DFT results

a-InGaZnO4, In atom (bonded to 5 O; 2.94 Å from the defect) at an O vacancy (charge 0; the missing O was bonded to 2 Ga and 1 Zn; nearest metals Ga at 1.4 Å, Ga at 1.5 Å, Zn at 2.8 Å, In at 2.9 Å and In at 3.4 Å) by r²SCAN (remark: such values missed their lab check, which had only other elements; a learned potential made the glass; includes a lasting rearrangement of the glass) => ¹¹⁵In C_Q -223 MHz, η (EFG) 0.48